* TaNi2Cu [P4/mmm]: EAM (force field) volume 12.9 A^3/atom
* ZrPdAuZn [F-43m]: MACE-MPA-0 (machine-learned potential) volume 17.5 A^3/atom